MgCd2Se3 (space group P1) was studied in r2SCAN, where its lattice constant a equals 4.297 Å, its lattice constant b equals 7.429 Å and its lattice constant c equals 11.36 Å.
Within PBEsol+DMFT, the (110) surface of Hf5TaFe4 (space group P4/mmm) (6.6 Å film) is found to have a largest lasting moment of a d shell in the paramagnet of 0.635 μB, a largest instantaneous moment of a d shell of 1.827 μB and a mass enhancement of the quasiparticles of 1.443.
Within PBEsol, the (10-10) surface of MgYRh (space group P-62m) (18.8 Å film) is found to have a work function of 3.08 eV.
Within optB86b-vdW, the neutral V_Al defect (next to 4 P) in GaAl2P2Sb (space group Imm2) (30-atom cell, from the pure elements) (remark: doubtful: it includes the strain energy of another functional's geometry) is found to have a defect formation energy of 4.00 eV.
The neutral V_Al defect (next to 9 Al and 3 Cu) in CoCu2Al3 (space group P3m1) (54-atom cell, from the pure elements) was studied in PBEsol, where its defect formation energy equals 1.07 eV.
Within r2SCAN, the (100) surface of HfCo2B2 (space group I4/mmm) (5.1 Å film) is found to have a mean distance to the nearest neighbour of 2.070 Å, a distance between the film's outermost nuclei of 3.409 Å and a shortest distance between two atoms of 1.788 Å.
Within r2SCAN, Ta3WMo4Ru4Pt4 (space group Immm) is found to have a mean distance from Ta to its 12 nearest neighbours of 2.790 Å.
The neutral Al_Ge defect in Y3CuAl3Ge2 (space group P31m) (27-atom cell, from the pure elements) was studied in PBEsol, where its defect formation energy equals 1.01 eV.
Within PBEsol, BaMgS2 (space group Pnma) is found to have a lowest optical phonon at the zone centre (negative if imaginary) of 25.62 cm⁻¹.
A (101)-oriented slab of TaRu3Ge2 (about 11 Å thick (on the ordered crystal's own axes)) was studied in PBEsol, where its density of states within about 0.2 eV of the Fermi level equals 0.548 states/eV per atom.
The (0001) surface of Mg6RhAg2 (space group P-3m1) (8.7 Å film) was studied in vdW-DF, where its work function equals 2.62 eV.
A sheet of CrSeBr (space group P3m1) (1 layer) was studied in rVV10, where its energy of formation equals -0.67 eV/atom.